When the recoil ejection of Al from the surface of O-modified Al(110) (6.7 O nm⁻² added to the bare surface) (Al kicked along the outward surface normal with 8.683 eV, bonded by 7 Al-Al and 4 Al-O bonds, 1.75 Å beneath the topmost atom, 0.90 nm² supercell, T = 0 K, single trajectory) is calculated with r²SCAN molecular dynamics, the maximum restoring force on the Al atom is 3.88 eV/Å, the vertical rise Δz of Al at maximum force is 1.34 angstrom, the polar angle of the outgoing velocity as the Al comes free is 12 deg, the kinetic energy of the outgoing aluminum atom transverse to the surface normal as it comes free is 0.04 eV, the instantaneous kinetic energy of the substrate atoms as the Al breaks clear is 0.62 eV and the maximum atomic displacement in the slab as the Al atom clears the surface is 0.86 angstrom. We ran HSE06 on r²SCAN geometries on a Ga atom (bonded to 4 O at 1.79 to 1.88 Å) in amorphous oxide with a metal composition of In:Ga:Zn = 1:3:6 (quenched sample no. 7, free of defects) (remark: such values missed their lab check; a learned potential made the glass) and found that its C_Q (e²qQ/h) of ⁷¹Ga is -17.3 MHz. We ran r²SCAN+rVV10 on the reaction HF(g) → F(surface) + 1/2 H2(g) on ZrN(100) + 14.3 F/nm² (adsorbed on the bare surface) (simulation cell with a 0.84 nm² cross-section parallel to the surface) (remark: not checked against measurements; a rebuilt layer, which a real surface needn't reach; the slab may be too thin) and found that its cumulative average reaction energy up to this coverage, starting from zero is -1.95 eV. When an O atom (bonded to 4 In; 3.57 Å from the defect) at interstitial H (charge -1; as a hydroxyl; nearest metals In at 2.5 Å, In at 2.5 Å, In at 2.6 Å, In at 2.8 Å and In at 3.2 Å) in amorphous In-Ga-O with In:Ga = 3:1 is calculated with LAK on r²SCAN geometries (remark: such values missed their lab check; a learned potential made the glass; metals trap two of the electrons, and in HSE06 such forms are almost never as stable as charge +1; includes a lasting rearrangement of the glass), the ¹⁷O quadrupolar coupling constant C_Q is -1.03 MHz. When a Ga atom (bonded to 5 O; 3.47 Å from the defect) at interstitial H (charge -1; as a hydroxyl; nearest metals Zn at 2.3 Å, Ga at 2.3 Å, In at 2.5 Å, Ga at 2.8 Å and Ga at 3.0 Å) in amorphous oxide with a metal composition of In:Ga:Zn = 1:4:1 is calculated with r2SCAN (remark: such values missed their lab check; a learned potential made the glass; metals trap two of the electrons, and in HSE06 such forms are almost never as stable as charge +1), the C_Q (e²qQ/h) of ⁷¹Ga is 9.3 MHz and the electric field gradient asymmetry parameter is 0.52. We ran r2SCAN on vacancy-assisted rhodium migration in gold (Fm-3m) (replacing gold, with a gold-site vacancy as its partner) (remark: this method missed its lab check on differences between solutes) and found that its activation energy of diffusion with equilibrium vacancies is 1.77 eV and its diffusion activation energy at constant vacancy concentration is 1.34 eV. When antipolar orthorhombic Pbca ZrO2 with cation fractions of 6.25% germanium and 6.25% titanium (zero pressure, one Zr28Ge2Ti2O64 SQS) is calculated with HSE06 on r²SCAN+rVV10 geometries (remark: not checked against measurements), the calculated band gap (counting any defect levels) is 4.48 eV. When randomly placed Mg atoms on Si sites in nickel monosilicide (Pnma) (defect-to-lattice-site ratio 3.1:100, corresponding to 6% of the silicon positions) is calculated with PBEsol, the root mean square deviation (RMSD) of atomic positions from the lattice sites is 0.10 angstrom and the largest principal strain against the perfect crystal at equal volume, in any cell, uncertain by up to 2 points is 1.0 %. We ran r²SCAN-D4/SMD//B3LYP-D4 on the aqueous cleavage of the Si-N bond of Si(OSi(OH)3)(OH)2-NHSiH3 (a cluster model of nitride with silica on it) by HF (associative pathway, 3 additional explicit waters, etchant concentration 1 mol/L) (remark: this method missed its lab check) and found that its G_rel of the reactant complex (RC) at 25 °C, with the infinitely separated reactants set to zero is 9.1 kJ mol⁻¹. We ran binary-encounter-Bethe (BEB) theory on G0W0 levels//ωB97X-D3(BJ) on gaseous Ga(NMe2)2 (name: bis(dimethylamido)gallium) (remark: not checked against measurements) and found that its electron ionization (EI) cross-section peak energy is 73 eV. We ran DD-PBE0 on HSE06 geometries on platinum at the gallium position (Pt_Ga) in wurtzite gallium nitride (P63mc) (charge +2, spin 1/2, about Cs symmetry, nucleus: Ga with 4 N at 1.93 to 2.02 Å, 3.27 Å from the atom with the most spin, mean of 2 alike) (remark: the isotropic part lacks core polarization) and found that its ⁶⁹Ga isotropic hyperfine coupling is 12.2 MHz and its b(⁶⁹Ga) (axial hf term, A∥ = a + 2b) is 2.70 MHz. When a silicon–niobium defect pair (Si_Hf–Nb_Hf) in m-hafnium oxide (charge 0, spin 1/2, about C1 symmetry, nucleus: Si with 4 O at 1.64 to 1.72 Å, part of the defect, 3.81 Å from the atom with the most spin) is calculated with HSE06, the spin density integrated over the atom's Voronoi cell is 0.001 electrons. We ran r²SCAN+rVV10 on Zn/W co-doped tetragonal ZrO2 (P42/nmc) with 6.25% Zn and 6.25% W on the cation sites (zero pressure, one Zr28Zn2W2O64 SQS) and found that its ECN of Zn is 4.2, its mean bond length at Zn sites is 2.017 angstrom, its ECN of Zr is 6.3, its mean bond length at Zr sites is 2.137 angstrom, its ECN of W is 5.4 and its mean bond length at W sites is 1.912 angstrom. When an O atom (bonded to 2 In and 2 Zn; 2.99 Å from the defect) at interstitial H (charge -1; as a hydroxyl; nearest metals Zn at 2.5 Å, In at 2.8 Å, Zn at 2.9 Å, Zn at 3.1 Å and In at 3.1 Å) in amorphous In-Zn-O with In:Zn = 1:2 is calculated with LAK on r²SCAN geometries (remark: such values missed their lab check; a learned potential made the glass; it may ionize in a larger cell; metals trap two of the electrons, and in HSE06 such forms are almost never as stable as charge +1), the ¹⁷O quadrupolar coupling constant C_Q is -3.58 MHz. We ran r²SCAN+rVV10 on rev-vdW-DF2 geometries on an ordered monolayer of the phosphonic acid C10H6F17O3P (R-PO(OH)2 → RPO3* + H2, R = 1H,1H,2H,2H-perfluorodecyl) on bare (111)-oriented platinum surface (packing density 2.5 molecules/nm², 1 per supercell) (remark: not checked against measurements) and found that its per-molecule reaction energy ΔE_r (from the uncoated surface and gaseous reactant, ΔE_r < 0 favorable) is -0.76 eV and its work function of the bare surface is 5.84 eV. When a parallel bilayer of H-WTe2 on PtS2 in AbC BcB stacking (stacking listed bottom to top, anions in uppercase, layers strained to a common in-plane lattice constant) is calculated with r²SCAN+rVV10 (remark: not checked against measurements), the valence band maximum at the K point with respect to the top-surface vacuum level is -4.896 eV, the wavefunction weight on layer 1 from the bottom at the valence band edge E_v is 2 %, the wavefunction weight on layer 2 from the bottom at the valence band edge E_v is 98 %, the CB edge position (0.70 of the way from the zone centre to K) vs. top vacuum level is -4.360 eV, the layer 1 character of the conduction-band minimum (bottom layer = 1) is 95 % and the layer 2 character of the conduction-band minimum (bottom layer = 1) is 5 %. We ran HSE06-D3(BJ)//r²SCAN+rVV10 on the etch step (*NH)(*O)SiF2 + HF(g) + HF(g) → (*NH)SiF3 + *OH + HF(g) (HF breaking the Si-O back bond, with a second HF as the proton's relay; once the site has reacted with 1 HF) on amorphous Si2N2O with 1.7 NH2, 3.4 OH and 3.4 NH per nm² (at the Si that starts bonded to F at 1.58, F at 1.60, O at 1.62 and N at 1.68 Å, whose 1.62 Å bond breaks, 1.18 nm² cell) (remark: r2SCAN+rVV10 missed its lab check on barriers; a higher saddle may lie on the way; a proton is already shared or passed in the adsorbed state; its edge-sharing tetrahedra may be unusually reactive; one patch of a glass that a learned potential made; one site of one small amorphous model; the saddle covers only a later part of the step; the surface is metastable, as it has a lower form) and found that its ΔE‡ relative to the adsorbed reactants is 1.99 eV. When a Zn atom (bonded to 5 O; 3.84 Å from the defect) at an O vacancy holding one H (charge -1; as H on metal; the missing O was bonded to 1 In, 1 Ga and 1 Zn; nearest metals Ga at 1.6 Å, In at 1.9 Å, Zn at 1.9 Å, Ga at 3.2 Å and In at 3.5 Å) in amorphous InGaZnO4 (cooled at 3 K/ps) is calculated with HSE06 on r²SCAN geometries (remark: such values missed their lab check; a learned potential made the glass; metals trap two of the electrons, and in HSE06 such forms are almost never as stable as charge +1; includes a lasting rearrangement of the glass), the electric quadrupole interaction constant C_Q(⁶⁷Zn) is -37.1 MHz. We ran harmonic transition-state theory on r²SCAN+rVV10//rev-vdW-DF2 on the elementary step O3* → O2* + O* on O-covered Rh(211) with 7.5 preadsorbed O atoms per nm² (1.07 nm² of surface per periodic cell) (remark: the same calculation in rev-vdW-DF2 missed its lab check on clean surfaces' barriers; a stray imaginary mode, so a lower structure may lie near; an adsorbed state may be short-lived; it may split as it lands; the layer rearranges into a higher form than its reference, and a lower one may exist; no saddle, as the path falls straight to the products; the slab's lower magnetic state isn't used) and found that its decadic logarithm of the forward rate coefficient in s⁻¹ at 200 °C is 12.9, its decadic logarithm of the forward rate coefficient in s⁻¹ at 300 °C is 12.8 and its decadic logarithm of the forward rate coefficient in s⁻¹ at 400 °C is 12.8. We ran LAK on r²SCAN geometries on an In atom (bonded to 5 O; 3.99 Å from the defect) at interstitial H (charge +1; as a hydroxyl; nearest metals In at 2.4 Å, In at 2.7 Å, In at 2.7 Å, In at 2.8 Å and In at 2.8 Å) in amorphous In2O3 (a-In2O3) (remark: such values missed their lab check, which had only other elements; a learned potential made the glass) and found that its ¹¹⁵In quadrupole coupling C_Q (eQV_zz/h) is -154 MHz. When an O atom (bonded to 3 Ga; 2.51 Å from the defect) at an O vacancy with one H 2.8 Å away (charge -1; as H on metal; the missing O was bonded to 3 Ga; the metals nearest to the vacant site are Ga at 1.5 Å, Ga at 1.6 Å, Ga at 2.3 Å, Ga at 2.9 Å and Ga at 3.1 Å) in amorphous Ga-Zn oxide (Ga:Zn = 5:1) is calculated with r2SCAN (remark: not checked against measurements; a learned potential made the glass; metals trap two of the electrons; without the cell's charged background, about 0.2 eV higher per unit of positive charge; with the core hole its sign may differ), the initial-state O 1s core-level shift (CLS) from the mean O binding energy in the defect-free film is -0.33 eV and the defect-induced initial-state shift in the O 1s binding energy of the same atom is 0.19 eV. We ran r²SCAN ΔSCF on r²SCAN+rVV10 geometries on a C atom (bonded to 3 H and In; one of 3 alike) of intact adsorbed InMe3 on hydroxylated MgO(111), with 13.1 bridging OH per nm² (coverage 1.09 per nm²) (remark: its lab check passed, but had no case like this) and found that its C 1s core-level binding energy (CLBE, from the surface's pre-adsorption vacuum level, aligned to one measured peak) is 286.90 eV. We ran HSE06-D3(BJ)//r²SCAN+rVV10 with a ωB97M-V cluster correction on the reaction (O)2Si(SiCl3)Cl* + H2O → (O)2Si(SiCl3)(OH)* + HCl (co-reactant's ligand exchange; following O-H* + Si2Cl6 → O-Si(SiCl3)Cl2* + HCl and then O-H* + O-Si(SiCl3)Cl2* → (O)2Si(SiCl3)Cl* + HCl; the grafted Si is bonded to two O of the surface; SiCl3 = trichlorosilyl) on amorphous SiO2 with 4.1 OH per nm² (1.45 nm² cell) (remark: not checked against measurements; one patch of a glass that a learned potential made) and found that its energy of adsorption of the unreacted species (exothermic taken as negative) is -0.51 eV, its energy of the separated products relative to the separated reactants is -0.06 eV, its reaction energy from isolated reactants to adsorbed products (before desorption) is -0.44 eV and its desorption energy of the gas-phase product is 0.38 eV. When a Si atom (bonded to 1 F at 1.58 Å, 2 O at 1.64 to 1.66 Å and 1 N at 1.76 Å; bonded to the added F; 2.4 Å into the amorphous Si4O5N2 from the interface) at an O vacancy with added F (charge -1; 2.1 Å into the amorphous Si4O5N2 from the interface) in a stack of Si(001) with an overlayer of Si4O5N2 is calculated with PBEsol ΔSCF on HSE06 geometries (remark: atoms' shifts narrowly missed their lab check; one small model of the interface; the frozen core made Si's shifts 12% too large in test molecules; includes this model's interface dipole), the binding-energy shift of the Si 2p photoemission line from its mean position in the defect-free Si interior is 3.51 eV, the initial-state (IS) core-level shift ΔE_IS of Si 2p, with the mean binding energy inside the defect-free silicon taken as zero is 1.86 eV and the final-state component of the Si 2p CLS (vs. defect-free Si interior average) is 1.65 eV.